DFT results

When the 2D heterostructure GeBi2Te4/SnS2 is calculated with HSE06 with r2SCAN's spin-orbit shift, the calculated energy gap of SnS2 is 2.46 eV. We ran HSE06 with r2SCAN's spin-orbit shift on the 2D heterostructure PtS2/SnS and found that its calculated energy gap of SnS is 2.13 eV and its calculated energy gap of PtS2 is 2.62 eV.